Relaxed structures from a DFT study of Li on Zn's site at the S core of the 30° Shockley partial in ZnS (F-43m)

They can include metastable forms and reference structures, such as a clean host or a free molecule. Learned potentials proposed many of the starting structures, and made any amorphous part.

The host after the guest has left (288 S and 288 Zn atoms), relaxed in r2SCAN:
576
Lattice="20.4859 -18.6917 0.9476 19.2474 18.6917 -1.1336 0 0 15.2456" pbc="T T T"
Zn 12.671 9.666 -0.471
Zn 25.903 9.769 -0.509
S 12.697 12.029 -0.463
S 25.905 12.079 -0.465
S 21.549 5.831 -0.363
Zn 17.09 6.557 -0.372
Zn 23.727 6.638 -0.416
S 17.097 8.904 -0.401
S 23.715 8.957 -0.431
Zn 19.297 9.696 -0.39
S 19.321 12.035 -0.368
Zn 14.917 12.786 -0.386
Zn 21.524 12.838 -0.39
Zn 21.602 3.503 -0.28
S 21.566 15.17 -0.325
Zn 17.19 15.925 -0.292
S 24.032 -0.399 -0.069
Zn 19.617 0.381 -0.08
Zn 26.157 0.444 -0.099
S 17.466 -0.412 -0.042
S 22.015 -3.503 0.106
Zn 17.567 -2.735 0.128
Zn 24.202 -2.737 0.12
S 15.407 -3.54 0.234
S 28.757 -3.441 0.221
Zn 15.452 -5.847 0.298
Zn 28.741 -5.829 0.302
S 11.08 -9.711 0.5
S 13.271 -6.655 0.456
Zn 30.997 -2.783 0.544
Zn 11.059 -2.721 0.52
Zn 8.866 -5.833 0.583
S 35.451 -3.556 0.634
S 8.858 -3.531 0.655
Zn 4.53 -2.71 0.762
S 31.185 -0.404 0.819
S 37.782 -0.424 0.77
Zn 9.034 0.379 0.786
Zn 35.614 0.373 0.815
S 11.092 -0.496 0.913
S 4.607 -0.375 0.874
Zn 2.438 0.406 0.926
S 35.747 2.701 0.999
S 9.269 2.723 1.126
Zn 4.819 3.524 1.079
Zn 31.471 3.601 1.126
S 31.446 5.894 1.202
Zn 7.106 6.62 1.209
Zn 29.26 0.628 1.324
S 29.255 2.872 1.357
Zn 11.541 3.364 1.363
S 11.545 5.758 1.365
Zn 27.018 6.692 1.368
S 13.775 8.889 1.442
S 27.013 8.994 1.386
S 18.231 5.809 1.542
S 24.851 5.859 1.487
Zn 13.756 6.524 1.472
Zn 20.42 6.599 1.541
S 20.412 8.932 1.515
Zn 15.982 9.666 1.501
Zn 22.605 9.735 1.48
S 16.014 12.016 1.52
S 22.619 12.061 1.509
Zn 18.224 12.805 1.541
Zn 24.82 12.872 1.451
S 16.101 2.684 1.576
S 22.733 2.719 1.635
Zn 18.28 3.47 1.621
Zn 24.881 3.545 1.561
S 18.273 15.145 1.608
Zn 20.487 15.953 1.59
S 14.197 -0.448 1.828
S 20.745 -0.403 1.84
S 27.33 -0.382 1.835
Zn 22.9 0.396 1.82
Zn 16.32 0.348 1.854
S 23.077 -15.949 2.026
S 18.699 -3.515 2.039
S 25.363 -3.483 2.044
Zn 20.875 -2.733 2.001
Zn 18.709 -15.183 2.071
S 18.764 -12.854 2.147
S 25.367 -12.823 2.103
Zn 20.97 -12.057 2.108
S 20.989 -9.722 2.136
Zn 23.192 -8.942 2.126
S 23.19 -6.599 2.1
Zn 18.749 -5.839 2.12
Zn 25.391 -5.837 2.127
Zn 27.57 -2.751 2.09
Zn 14.283 -2.732 2.143
Zn 14.412 -12.044 2.24
S 27.616 -9.714 2.173
Zn 16.59 -8.948 2.201
S 16.566 -6.634 2.199
S 29.853 -6.606 2.224
S 14.394 -9.739 2.299
Zn 29.838 -8.98 2.262
Zn 9.972 -8.929 2.419
Zn 12.17 -5.863 2.378
Zn 32.081 -5.892 2.386
S 12.136 -3.579 2.421
S 9.959 -6.628 2.476
S 32.119 -3.527 2.452
Zn 34.362 -2.783 2.542
Zn 7.818 -2.694 2.579
S 5.6 -3.5 2.656
S 7.871 -0.371 2.697
S 34.49 -0.433 2.709
Zn 32.361 0.422 2.747
Zn 38.891 0.383 2.684
S 1.332 -0.399 2.824
Zn 5.724 0.414 2.79
Zn 34.699 3.517 2.915
S 32.483 2.731 3.015
S 5.912 2.754 2.982
Zn 8.165 3.491 3.027
S 8.203 5.848 3.118
Zn 30.349 6.681 3.123
S 10.453 8.923 3.232
S 12.712 2.646 3.305
Zn 28.117 3.642 3.275
S 28.141 5.927 3.263
Zn 10.441 6.549 3.256
Zn 12.671 9.666 3.34
Zn 25.903 9.769 3.302
S 12.697 12.029 3.348
S 25.905 12.079 3.346
S 14.893 5.773 3.391
S 21.549 5.831 3.449
Zn 17.09 6.557 3.44
Zn 23.727 6.638 3.395
S 17.097 8.904 3.41
S 23.715 8.958 3.38
Zn 19.297 9.696 3.422
S 19.321 12.035 3.444
Zn 14.917 12.786 3.425
Zn 21.524 12.838 3.421
S 19.433 2.708 3.542
S 26.007 2.748 3.472
Zn 14.918 3.41 3.452
Zn 21.602 3.503 3.532
S 21.566 15.17 3.487
Zn 17.19 15.925 3.52
Zn 12.86 0.277 3.559
S 24.032 -0.399 3.742
Zn 19.617 0.381 3.731
Zn 26.157 0.444 3.712
S 17.465 -0.412 3.769
Zn 21.993 -15.171 3.937
S 22.015 -3.503 3.918
Zn 17.566 -2.735 3.939
Zn 24.202 -2.737 3.931
S 19.78 -15.974 3.969
S 22.06 -12.834 4.008
Zn 24.273 -12.052 4.01
S 24.302 -9.706 4.034
Zn 19.884 -8.946 4.044
S 19.869 -6.617 4.025
S 26.527 -6.581 4.042
Zn 22.061 -5.839 4.001
S 15.407 -3.54 4.045
S 28.757 -3.441 4.033
S 15.479 -12.857 4.134
Zn 17.684 -12.062 4.061
S 17.687 -9.739 4.099
Zn 26.514 -8.94 4.072
Zn 15.452 -5.847 4.109
Zn 28.741 -5.829 4.114
Zn 13.291 -8.955 4.217
S 11.08 -9.711 4.311
S 13.271 -6.655 4.268
Zn 11.059 -2.72 4.331
Zn 8.866 -5.833 4.394
S 35.451 -3.556 4.445
Zn 30.997 -2.783 4.356
S 8.858 -3.531 4.466
Zn 4.53 -2.71 4.574
S 31.185 -0.404 4.63
S 37.782 -0.424 4.581
Zn 9.034 0.379 4.597
Zn 35.614 0.373 4.626
S 11.093 -0.496 4.724
S 4.607 -0.375 4.686
Zn 2.438 0.405 4.738
S 35.747 2.701 4.81
S 9.269 2.723 4.938
Zn 4.819 3.524 4.89
Zn 31.471 3.601 4.938
S 31.446 5.894 5.013
Zn 7.106 6.62 5.02
Zn 29.26 0.628 5.135
S 29.255 2.872 5.168
Zn 11.541 3.364 5.175
S 11.545 5.758 5.176
Zn 27.018 6.692 5.18
S 27.013 8.994 5.198
S 24.851 5.859 5.298
Zn 13.756 6.524 5.284
S 13.775 8.889 5.253
S 20.412 8.932 5.326
Zn 15.982 9.666 5.313
Zn 22.605 9.735 5.291
S 16.014 12.016 5.331
S 22.619 12.062 5.32
Zn 24.82 12.872 5.263
S 16.101 2.684 5.387
S 22.733 2.719 5.447
Zn 18.28 3.47 5.432
Zn 24.881 3.545 5.372
S 18.231 5.809 5.353
Zn 20.42 6.599 5.352
Zn 18.224 12.805 5.353
S 18.273 15.145 5.419
Zn 20.487 15.953 5.401
S 14.197 -0.448 5.639
S 27.33 -0.382 5.646
Zn 22.9 0.396 5.631
S 20.745 -0.403 5.651
Zn 16.32 0.348 5.666
S 23.077 -15.949 5.837
Zn 20.875 -2.733 5.812
Zn 18.709 -15.183 5.882
S 25.367 -12.823 5.915
Zn 20.97 -12.057 5.919
S 20.989 -9.722 5.947
Zn 23.192 -8.942 5.938
S 23.19 -6.599 5.911
Zn 18.749 -5.839 5.931
Zn 25.391 -5.837 5.938
S 18.699 -3.515 5.85
S 25.363 -3.483 5.855
Zn 27.57 -2.751 5.901
S 18.764 -12.854 5.958
S 27.616 -9.714 5.984
Zn 16.59 -8.948 6.012
S 16.566 -6.634 6.01
S 29.853 -6.606 6.036
Zn 14.283 -2.732 5.955
Zn 14.412 -12.044 6.051
S 14.394 -9.738 6.111
Zn 29.838 -8.98 6.074
Zn 9.972 -8.929 6.23
Zn 12.17 -5.863 6.19
Zn 32.081 -5.892 6.197
S 12.136 -3.579 6.232
S 9.959 -6.628 6.287
S 32.119 -3.527 6.264
Zn 34.362 -2.782 6.353
Zn 7.818 -2.694 6.39
S 5.6 -3.5 6.467
S 7.871 -0.371 6.508
S 34.49 -0.433 6.52
Zn 38.891 0.383 6.495
S 1.332 -0.399 6.636
Zn 5.723 0.415 6.601
Zn 32.361 0.422 6.559
Zn 34.699 3.517 6.726
S 32.483 2.731 6.826
S 5.912 2.754 6.794
Zn 8.165 3.491 6.838
S 8.203 5.848 6.93
Zn 30.349 6.681 6.934
S 10.453 8.923 7.043
S 12.712 2.646 7.116
Zn 28.117 3.642 7.086
S 28.141 5.927 7.074
Zn 10.441 6.549 7.068
Zn 25.903 9.769 7.114
S 14.893 5.773 7.202
Zn 23.727 6.638 7.206
S 17.097 8.904 7.222
S 23.715 8.958 7.192
Zn 12.671 9.666 7.151
Zn 19.297 9.696 7.233
S 12.697 12.029 7.16
S 25.905 12.079 7.158
Zn 14.917 12.786 7.237
Zn 21.524 12.838 7.233
S 26.007 2.748 7.283
Zn 14.918 3.41 7.263
Zn 21.602 3.503 7.343
S 21.549 5.831 7.26
Zn 17.09 6.557 7.251
S 19.321 12.035 7.255
S 21.566 15.17 7.298
Zn 17.19 15.925 7.331
Zn 12.86 0.277 7.371
S 19.433 2.708 7.354
Zn 19.617 0.381 7.542
Zn 26.157 0.444 7.523
S 17.466 -0.412 7.581
S 24.032 -0.399 7.553
Zn 21.993 -15.171 7.748
S 22.015 -3.503 7.729
Zn 24.202 -2.737 7.743
S 19.78 -15.974 7.781
S 22.06 -12.833 7.82
Zn 24.273 -12.052 7.822
S 24.302 -9.706 7.845
S 19.869 -6.617 7.837
Zn 22.061 -5.839 7.812
S 28.757 -3.441 7.844
Zn 17.566 -2.735 7.75
S 15.479 -12.857 7.945
Zn 17.684 -12.062 7.872
S 17.687 -9.739 7.911
Zn 19.884 -8.946 7.856
Zn 26.514 -8.94 7.884
S 26.527 -6.581 7.854
Zn 15.452 -5.847 7.921
Zn 28.741 -5.829 7.925
S 15.407 -3.54 7.857
Zn 13.291 -8.955 8.028
S 11.08 -9.711 8.123
S 13.271 -6.655 8.079
Zn 11.059 -2.72 8.143
Zn 8.866 -5.833 8.206
Zn 30.997 -2.783 8.167
S 35.451 -3.556 8.257
S 8.858 -3.531 8.278
Zn 4.53 -2.71 8.385
S 31.185 -0.404 8.442
S 37.782 -0.424 8.392
Zn 9.034 0.379 8.409
Zn 35.614 0.373 8.438
S 11.093 -0.495 8.535
S 4.607 -0.375 8.497
Zn 2.438 0.405 8.549
S 35.747 2.701 8.622
S 9.269 2.722 8.749
Zn 4.819 3.524 8.701
Zn 31.471 3.601 8.749
S 31.446 5.894 8.824
Zn 7.106 6.62 8.832
Zn 29.26 0.628 8.947
S 29.255 2.872 8.979
Zn 11.541 3.364 8.986
S 11.545 5.758 8.988
Zn 27.018 6.692 8.991
S 27.013 8.994 9.009
S 24.851 5.86 9.109
Zn 13.756 6.524 9.095
S 13.775 8.889 9.065
S 20.412 8.932 9.138
Zn 15.982 9.666 9.124
Zn 22.605 9.735 9.103
S 16.014 12.016 9.143
S 22.619 12.062 9.131
Zn 24.82 12.872 9.074
S 16.101 2.684 9.199
Zn 18.28 3.47 9.243
Zn 24.881 3.546 9.184
S 18.231 5.809 9.164
Zn 20.42 6.599 9.163
Zn 18.224 12.805 9.164
S 18.273 15.145 9.23
Zn 20.487 15.953 9.213
S 22.733 2.719 9.258
Zn 22.9 0.396 9.442
S 14.197 -0.448 9.452
S 20.745 -0.403 9.463
S 27.33 -0.382 9.458
Zn 16.32 0.348 9.477
S 23.077 -15.949 9.649
Zn 20.875 -2.733 9.624
Zn 18.709 -15.183 9.694
S 25.367 -12.823 9.726
Zn 20.97 -12.057 9.73
Zn 23.192 -8.942 9.749
S 23.19 -6.599 9.723
Zn 18.749 -5.839 9.743
Zn 25.391 -5.837 9.749
S 18.699 -3.515 9.662
S 25.363 -3.483 9.666
Zn 27.57 -2.751 9.712
S 18.764 -12.854 9.769
S 20.989 -9.722 9.759
S 27.616 -9.714 9.796
Zn 16.59 -8.948 9.824
S 16.567 -6.634 9.822
S 29.853 -6.606 9.847
Zn 14.283 -2.732 9.767
Zn 14.412 -12.044 9.863
S 14.394 -9.739 9.922
Zn 29.838 -8.98 9.885
Zn 9.972 -8.929 10.042
Zn 12.17 -5.863 10.001
Zn 32.081 -5.892 10.009
S 12.136 -3.579 10.043
S 9.959 -6.628 10.098
S 32.119 -3.527 10.075
Zn 34.362 -2.782 10.165
Zn 7.818 -2.694 10.201
S 5.6 -3.5 10.278
S 7.871 -0.371 10.319
S 34.49 -0.433 10.332
Zn 38.891 0.383 10.307
S 1.332 -0.399 10.447
Zn 5.723 0.414 10.413
Zn 32.361 0.422 10.37
Zn 34.699 3.517 10.538
S 32.483 2.731 10.638
S 5.912 2.754 10.605
Zn 8.165 3.491 10.65
S 8.203 5.848 10.741
Zn 30.349 6.681 10.746
S 12.712 2.646 10.928
Zn 28.117 3.642 10.898
S 28.141 5.927 10.885
Zn 10.442 6.549 10.879
S 10.453 8.923 10.855
Zn 25.903 9.769 10.925
S 14.893 5.773 11.014
Zn 23.727 6.638 11.018
S 17.097 8.904 11.033
S 23.715 8.958 11.003
Zn 12.671 9.666 10.963
Zn 19.297 9.696 11.044
S 12.697 12.029 10.971
S 25.905 12.079 10.969
Zn 14.917 12.786 11.048
Zn 21.524 12.838 11.044
S 26.007 2.748 11.095
Zn 14.918 3.41 11.075
S 21.549 5.831 11.072
Zn 17.09 6.557 11.063
S 19.321 12.035 11.066
S 21.566 15.17 11.109
Zn 17.19 15.925 11.142
Zn 12.861 0.277 11.184
S 19.433 2.709 11.165
Zn 21.602 3.504 11.154
Zn 26.157 0.444 11.335
S 17.466 -0.412 11.392
S 24.032 -0.399 11.365
Zn 19.618 0.381 11.354
S 22.015 -3.503 11.54
S 19.78 -15.974 11.592
Zn 21.993 -15.171 11.559
S 22.06 -12.834 11.631
Zn 24.273 -12.052 11.633
S 19.869 -6.617 11.648
Zn 22.061 -5.839 11.624
Zn 17.567 -2.736 11.562
Zn 24.202 -2.737 11.554
Zn 17.684 -12.062 11.683
S 17.687 -9.739 11.722
S 24.302 -9.706 11.656
Zn 19.884 -8.946 11.667
Zn 26.514 -8.94 11.695
S 26.527 -6.581 11.665
Zn 15.452 -5.847 11.732
Zn 28.741 -5.829 11.737
S 15.407 -3.54 11.668
S 28.757 -3.441 11.655
S 15.479 -12.857 11.757
Zn 13.291 -8.955 11.84
S 11.08 -9.711 11.934
S 13.271 -6.655 11.891
Zn 8.866 -5.833 12.017
Zn 30.997 -2.783 11.979
Zn 11.059 -2.72 11.954
S 35.451 -3.556 12.068
S 8.858 -3.531 12.089
Zn 4.53 -2.71 12.197
S 37.782 -0.424 12.204
Zn 9.034 0.379 12.22
Zn 35.614 0.373 12.249
S 11.093 -0.496 12.346
S 4.607 -0.375 12.309
S 31.185 -0.404 12.253
Zn 2.438 0.406 12.36
S 35.747 2.701 12.433
Zn 4.819 3.524 12.513
S 9.269 2.723 12.56
Zn 31.471 3.601 12.561
S 31.446 5.894 12.636
Zn 7.106 6.62 12.643
Zn 29.26 0.628 12.758
S 29.255 2.872 12.791
Zn 11.541 3.364 12.798
S 11.545 5.758 12.799
Zn 27.018 6.692 12.802
S 27.013 8.994 12.82
S 24.851 5.859 12.921
Zn 13.756 6.524 12.906
S 13.775 8.889 12.876
S 20.412 8.932 12.949
Zn 15.982 9.666 12.935
Zn 22.605 9.735 12.914
S 22.619 12.061 12.943
Zn 24.82 12.872 12.885
S 16.101 2.684 13.01
Zn 24.881 3.545 12.995
S 18.231 5.809 12.976
Zn 20.42 6.599 12.975
S 16.014 12.016 12.954
Zn 18.224 12.805 12.975
S 18.273 15.145 13.042
Zn 20.487 15.953 13.024
S 22.733 2.719 13.07
Zn 18.28 3.47 13.055
S 14.197 -0.447 13.263
S 20.745 -0.403 13.274
S 27.33 -0.382 13.269
Zn 16.321 0.348 13.288
Zn 22.9 0.396 13.254
Zn 20.875 -2.733 13.435
S 23.077 -15.949 13.46
Zn 18.709 -15.183 13.505
S 25.367 -12.823 13.538
Zn 20.97 -12.057 13.542
S 23.19 -6.599 13.534
S 18.7 -3.515 13.473
S 25.363 -3.483 13.478
Zn 27.57 -2.751 13.524
S 18.764 -12.854 13.581
S 20.989 -9.722 13.57
S 27.616 -9.714 13.607
Zn 16.59 -8.948 13.635
Zn 23.192 -8.942 13.561
S 16.567 -6.634 13.633
Zn 18.749 -5.839 13.554
Zn 25.391 -5.837 13.561
Zn 14.283 -2.732 13.578
Zn 14.412 -12.044 13.674
S 14.394 -9.739 13.733
Zn 29.838 -8.98 13.696
S 29.853 -6.606 13.659
Zn 12.17 -5.863 13.812
Zn 32.081 -5.892 13.82
Zn 9.972 -8.929 13.853
S 9.959 -6.628 13.91
S 12.136 -3.579 13.855
S 32.119 -3.527 13.887
Zn 34.362 -2.783 13.976
Zn 7.818 -2.694 14.013
S 5.6 -3.5 14.09
S 7.871 -0.371 14.131
S 34.49 -0.433 14.143
Zn 38.891 0.383 14.118
Zn 5.723 0.414 14.224
Zn 32.361 0.422 14.182
S 1.333 -0.399 14.259
Zn 34.699 3.517 14.349
S 32.483 2.731 14.449
S 5.912 2.754 14.417
Zn 8.165 3.491 14.461
S 8.203 5.848 14.553
Zn 30.349 6.681 14.557
S 12.712 2.646 14.739
Zn 28.117 3.642 14.709
S 28.141 5.927 14.697
Zn 10.441 6.549 14.691
S 10.453 8.923 14.666
S 14.893 5.773 14.825
S 26.007 2.748 14.906
Zn 14.918 3.41 14.886
Zn 12.86 0.277 14.995
S 19.433 2.708 14.976
S 19.78 -15.974 15.403
Zn 21.993 -15.171 15.371
S 22.06 -12.834 15.443
Zn 24.273 -12.052 15.445
Zn 22.061 -5.839 15.435
Zn 17.684 -12.062 15.495
S 17.687 -9.739 15.534
S 24.302 -9.706 15.468
Zn 19.884 -8.946 15.479
Zn 26.514 -8.94 15.507
S 19.869 -6.617 15.46
S 26.527 -6.581 15.476
S 15.479 -12.857 15.568
Zn 13.291 -8.955 15.651
